We ran r2SCAN on a dilute Mo impurity in TiNbN2 (P4/mmm) (remark: it replaces Nb; with a chemical potential of -1.65 eV for the replaced atom) and found that its solution enthalpy referenced to the pure solute element is -0.04 eV.